First-principles data

| formula | space group | method | VRH shear modulus G [GPa] | E<sub>Hill</sub> [GPa] | elastic stiffness constant C<sub>11</sub> [GPa] | elastic stiffness constant C<sub>12</sub> [GPa] | elastic stiffness constant C<sub>13</sub> [GPa] | elastic stiffness constant C<sub>33</sub> [GPa] |
|---|---|---|---|---|---|---|---|---|
| Cs2TeN2 | R-3m | PET-MAD-S 1.6+D3(BJ) (machine-learned potential) | 7.72 | 19.24 | 22.87 | 8.62 | 4.16 | 34.83 |